Simulation summary

At the collision-limit rate theory on r2SCAN-D4//ωB97X-D3(BJ) level, the gas-phase ligand exchange Rh(hfac)(CO)2 + SiH3N(CH3)2 → Rh(N(CH3)2)(CO)2 + SiH3OC(CF3)(CHC(CF3)(O)) (hfac: hexafluoroacetylacetonate) (remark: not checked against measurements; no saddle was found, and the real rate may be far lower) shows a log10 of an upper bound on the rate constant in cm³ molecule⁻¹ s⁻¹ (100 °C, high-pressure limit) of -27.5, a log10 of an upper bound on the rate constant in cm³ molecule⁻¹ s⁻¹ (200 °C, high-pressure limit) of -23.4, a log10 of an upper bound on the rate constant in cm³ molecule⁻¹ s⁻¹ (300 °C, high-pressure limit) of -20.8 and a log10 of an upper bound on the rate constant in cm³ molecule⁻¹ s⁻¹ (400 °C, high-pressure limit) of -18.9.
According to r2SCAN+rVV10//rev-vdW-DF2, H loss from cyclo[CCH(O)CH₂CH₂CHCHCH₂CH₂]* to the surface, giving cyclo[CCH(O)CH₂CH₂CCHCH₂CH₂]* + H*, on Rh(100) (remark: the same calculation in rev-vdW-DF2 missed its lab check) has an activation barrier from the adsorbed reactant of 0.24 eV.
At the DD-PBE0 on HSE06 geometries level, a Cu substitutional on Ga (CuGa) in zinc blende gallium monophosphide (charge 0, spin 1, about C3v symmetry) (remark: sensitive to the k-mesh) shows a net spin on all the Cu atoms of 0.35 electrons, a net spin on all the Ga atoms of 0.20 electrons and a net spin on all the P atoms of 1.45 electrons.
According to r²SCAN, Mg on Ga's site next to S on O's site in β-Ga2O3 (C2/m) (charge +3, on the O site with 3 Ga at 1.84 to 1.94 Å and the Ga site with 6 O at 1.94 to 2.07 Å, atom: O with 1 S at 1.61 Å, 1 Ga at 1.94 Å and 1 Mg at 2.20 Å, 1.6 Å from the defect) has a Bader charge of O (ground state) of -1.26 e and a change in the Bader charge of O (from the perfect crystal) of 0.04 e.
At the rev-vdW-DF2 level, bond scission in adsorbed CH₃CH(CH₃)NCCH₂ yielding CH₃C(CH₃)NCCH₂* + H* on the Ni/Si termination of NiSi(010) (Miller indices for b < a < c) (remark: this method missed its lab check) shows an activation barrier from the adsorbed reactant of 0.91 eV and an energy of the transition state relative to the gas-phase reactant of -1.99 eV.
According to HSE06-D3(BJ)//r2SCAN+rVV10, the reaction PH3(g) + Cl* → PH2* + HCl(g) (exchange with a surface group; the two bonds swap partners) at a surface Ge atom on Cl-covered Ge(001)-2×1 (2.56 nm² cell) (remark: not checked against measurements) has an activation barrier (from the adsorbed state) of 0.44 eV, a transition-state energy (relative to the separated reactants) of 0.25 eV, a reverse barrier (from the adsorbed products) of 0.30 eV and an overall barrier (largest rise from any state to a later one, desorption included) of 0.44 eV.
At the r²SCAN level, an In atom (bonded to 5 O; to 6 O without the defect; 2.57 Å from the defect) at an O vacancy (charge +2; the missing O was bonded to 3 In and 1 Ga; nearest metals In at 2.4 Å, Ga at 2.5 Å, In at 2.5 Å, In at 2.6 Å and Ga at 3.3 Å) in amorphous In-Ga oxide (In:Ga = 2:1) (remark: such values missed their lab check, which had only other elements; a learned potential made the glass; includes a lasting rearrangement of the glass; the sign means little, as η is near 1) shows a quadrupole coupling C_Q of ¹¹⁵In of 172 MHz and a field-gradient asymmetry η of 0.91.
According to r2SCAN+rVV10, SiMe3Cl adsorbed on bare TaC(100) (coverage 0.78 per nm², intact) (remark: at best metastable, as a reacted form is lower in r2SCAN+rVV10) has a shortest bond from adsorbate Cl to surface Ta of 2.81 Å and a largest change in Si-Cl bond length on adsorption of 0.038 Å.
At the binary-encounter-Bethe (BEB) theory on G0W0 levels//ωB97X-D3(BJ) level, gaseous InMeCl (name: chloro(methyl)indium) (remark: this method missed its lab check) shows a peak total electron-impact ionization cross section of 11.5 Å².
According to r²SCAN, Nb diffusing by the vacancy mechanism in iridium monosilicide (IrSi) (Pnma, orthorhombic) (on Ir's site, paired with a vacancy of Ir, axes b < a < c) (remark: not checked against measurements) has a solute-vacancy binding energy (positive if they attract) of 0.18 eV.
At the PBEsol on HSE06 geometries level, a vanadium substitutional on Si in sinoite (disilicon dinitride oxide) (charge 0, spin 1/2, about C1 symmetry, nucleus: V with 1 O at 1.75 Å and 3 N at 1.84 to 1.85 Å, part of the defect and with the most spin) (remark: not checked against measurements) shows a quadrupole coupling eQVzz/h of ⁵¹V of -5.68 MHz.
According to HISS, a missing nitrogen atom with 2 added hydrogen atoms near the Si(001)/Si₃N₄ interface (3.7 Å into the amorphous Si3N4 from interface 1) (remark: one site in one model; the defect moves or rebonds away from this site; not checked against measurements) has a binding energy (positive if bound) relative to 2 free H atoms (charge -1 before and after) of 5.17 eV and a binding energy (positive if bound) relative to 2 free H atoms (Fermi level at the CBM of Si) of 5.17 eV.
At the r2SCAN+rVV10//rev-vdW-DF2 level, N2H4 adsorbed on Ru(0001) precovered with 2.9 CH2CHCH2 per nm² (1.02 nm² cell) (remark: the same calculation in rev-vdW-DF2 missed its lab check on clean surfaces) shows an adsorption energy (negative if bound) of -1.29 eV and a change in adsorption energy from the clean surface (positive if weaker) of 0.62 eV.
At the HSE06-D3(BJ)//r2SCAN+rVV10 with a CCSD(T) cluster correction level, the etch step (*O)2Si(OH)2 + H2O(g) → (*O)Si(OH)3 + *OH (H2O breaking the Si-O back bond, with a neighbouring group of the surface as the proton's relay; once the site has reacted with 1 H2O) on (10-10) α-quartz SiO₂ bearing 7.6 vicinal OH groups per nm² (1.31 nm² cell) (remark: not checked against measurements) shows an adsorption energy before reaction (negative if bound) of -0.59 eV and a reaction energy (from the separated reactants to the product) of 0.10 eV.
At the r²SCAN level, the 21 O atoms (those within 4 Å of the defect) at an O vacancy with one H 3.7 Å away (charge -1; as H on metal; the missing O was bonded to 3 In; the metals nearest to the vacant site are In at 1.9 Å, In at 2.0 Å, In at 2.4 Å, In at 2.7 Å and Zn at 4.0 Å) in amorphous In-Zn mixed oxide with a molar In-to-Zn ratio of 5:1 (remark: not checked against measurements; a learned potential made the glass; the structure isn't a minimum in HSE06; it may ionize in a larger cell; metals trap two of the electrons, and in HSE06 such forms are almost never as stable as charge +1; without the cell's charged background, about 0.2 eV higher per unit of positive charge) shows a mean initial-state O 1s binding-energy shift (relative to the same atoms without the defect) of -0.07 eV.
According to r2SCAN+rVV10, a Ru atom (in a molecule with no bond to the surface; bonded to 10 C) of intact adsorbed RuCp2 on hydroxylated α-Al₂O₃(0001) (15.3 bridging OH/nm²) (coverage 0.73 per nm²) has a shortest bond length Ru-C of 2.17 Å, a longest bond length Ru-C of 2.19 Å and a height above the adsorbate-free surface's top heavy atom of 3.9 Å.